Simulation summary

Q: What does DFT-r2SCAN give for AgPt₄Pd₂ (C2/m)?
A: The calculated band gap Eg is 0.0 eV.

Task: estimate the DFT-HSE06 result for Ba2SiPo2S2 (P21/m).
Answer: calculated band gap Eg 1.5 eV

Task: estimate the DFT-HSE06 result for Sr3SnN (C2/m).
Answer: calculated band gap Eg 0.5 eV

Task: estimate the DFT-HSE06 result for Ag₂N₁₁H₃ (P2₁/c).
Answer: calculated band gap Eg 4.9 eV

Task: estimate the DFT-HSE06 result for Sc₃BiK₄O₈ (R3̄m).
Answer: calculated band gap Eg 3.5 eV

Task: estimate the DFT-HSE06 result for K3CaMn2Cl9 (P-3m1).
Answer: calculated band gap Eg 5.7 eV

Task: estimate the DFT-HSE06 result for schafarzikite-type MgSb₂O₄.
Answer: calculated band gap Eg 3.4 eV

Task: estimate the DFT-HSE06 result for Cu₃FeCmTi₃O₁₂ (R3̄).
Answer: calculated band gap Eg 2.8 eV

Q: What does DFT-r2SCAN give for PtRhVTa (Pmmm)?
A: The calculated band gap Eg is 0.0 eV.

Q: What does DFT-HSE06 give for ordered LaPdAs₀.₅P₀.₅ (P6̄m2)?
A: The calculated band gap Eg is 0.0 eV.

Q: What does DFT-HSE06 give for NiCdCs₂F₆ (Fm3̄m)?
A: The calculated band gap Eg is 5.6 eV.

Q: What does DFT-r2SCAN give for Al₅IrNiLa (Imm2)?
A: The calculated band gap Eg is 0.0 eV.

Q: What does DFT-HSE06 give for ErCsGeSe₃ (P2₁/m) (remark: 4f levels left out)?
A: The calculated band gap Eg is 1.5 eV.

Task: estimate the DFT-r2SCAN result for AlHf₄C₂Sb (P6̄m2).
Answer: calculated band gap Eg 0.0 eV

Task: estimate the r2SCAN+rVV10 result for PaNaBr₆ (C2/m).
Answer: calculated band gap Eg 2.2 eV

Task: estimate the DFT-r2SCAN result for BaHg₂B₂O₆ (P1̄).
Answer: calculated band gap Eg 1.8 eV

Task: estimate the DFT-HSE06 result for Ti₅Cr₂O₁₃ (P1̄).
Answer: calculated band gap Eg 2.8 eV

Task: estimate the DFT-r2SCAN result for RhScLaSi₂ (I4̄m2).
Answer: calculated band gap Eg 0.0 eV

Q: What does DFT-HSE06 give for AcIn₂CsBr₆ (R3)?
A: The calculated band gap Eg is 3.9 eV.

Q: What does DFT-HSE06 give for ordered TiI₀.₅Br₀.₅Cl (Pmn2₁)?
A: The calculated band gap Eg is 2.6 eV.

Q: What does DFT-HSE06 give for ScTmO₂Se (P2₁/m) (remark: 4f levels left out)?
A: The calculated band gap Eg is 3.3 eV.

Q: What does DFT-HSE06 give for La2SF4 (R-3m)?
A: The calculated band gap Eg is 4.8 eV.

Q: What does DFT-r2SCAN give for ZnAu₃Ca₂ (Pmm2)?
A: The calculated band gap Eg is 0.0 eV.

Task: estimate the DFT-HSE06 result for RhGeRuO₆ (P4₂nm).
Answer: calculated band gap Eg 1.1 eV